amorphous La60Al33Sc7 oxynitride with 43% N by r2SCAN with HSE06's shift (remark: a learned potential made the glass) → calculated E_Tauc 3.122 eV, refractive index at a wavelength of 633 nm 2.264
amorphous Ge30As11Se52S7 by r2SCAN with HSE06's shift (remark: a learned potential made the glass; this method failed a lab check: Tauc gap, between like materials) → calculated E_Tauc 1.597 eV
amorphous 45.4HfO2·25.9TiO2·20.5SiO2·8.1Al2O3 by r2SCAN with HSE06's shift (remark: a learned potential made the glass) → calculated E_Tauc 4.346 eV, refractive index at a wavelength of 633 nm 1.979
amorphous 83HfO2·17SiO2 by r2SCAN with HSE06's shift (remark: a learned potential made the glass) → calculated E_Tauc 5.569 eV, refractive index at a wavelength of 633 nm 2.006
amorphous Sn59Hf29In12 oxide by r2SCAN with HSE06's shift (remark: a learned potential made the glass) → calculated E_Tauc 2.924 eV, refractive index at a wavelength of 633 nm 2.074
amorphous 46Al2O3·54ZrO2 by r2SCAN with HSE06's shift (remark: a learned potential made the glass) → calculated E_Tauc 5.493 eV, refractive index at a wavelength of 633 nm 1.904
amorphous 85Ta2O5·15Al2O3 by r2SCAN with HSE06's shift (remark: a learned potential made the glass) → calculated E_Tauc 4.719 eV, refractive index at a wavelength of 633 nm 2.030
amorphous 48.8Nb2O5·40GeO2·11.2Ga2O3 by r2SCAN with HSE06's shift (remark: a learned potential made the glass) → calculated E_Tauc 4.296 eV, refractive index at a wavelength of 633 nm 1.988
amorphous Al40Hf31Nb29 oxide by r2SCAN with HSE06's shift (remark: a learned potential made the glass) → calculated E_Tauc 4.545 eV, refractive index at a wavelength of 633 nm 1.999
amorphous 51.5Al2O3·48.5BaO by r2SCAN with HSE06's shift (remark: a learned potential made the glass) → calculated E_Tauc 5.410 eV, refractive index at a wavelength of 633 nm 1.704
amorphous As31Ge5Se64 by r2SCAN with HSE06's shift (remark: a learned potential made the glass; this method failed a lab check: Tauc gap, between like materials) → calculated E_Tauc 1.666 eV
amorphous Y62Ta32Al6 oxide by r2SCAN with HSE06's shift (remark: a learned potential made the glass) → calculated E_Tauc 5.149 eV, refractive index at a wavelength of 633 nm 2.032
amorphous 58.8GeO2·28.2ZrO2·13La2O3 by r2SCAN with HSE06's shift (remark: a learned potential made the glass) → calculated E_Tauc 5.138 eV, refractive index at a wavelength of 633 nm 1.921
amorphous Al0.53B0.47O1.186N0.209 by r2SCAN with HSE06's shift (remark: a learned potential made the glass) → calculated E_Tauc 5.900 eV, refractive index at a wavelength of 633 nm 1.654
amorphous Ge30As34Te36 by r2SCAN with HSE06's shift (remark: a learned potential made the glass; this method failed a lab check: Tauc gap, between like materials) → calculated E_Tauc 0.656 eV
amorphous Ge17As9Sb13Se61 by r2SCAN with HSE06's shift (remark: a learned potential made the glass; this method failed a lab check: Tauc gap, between like materials) → calculated E_Tauc 1.587 eV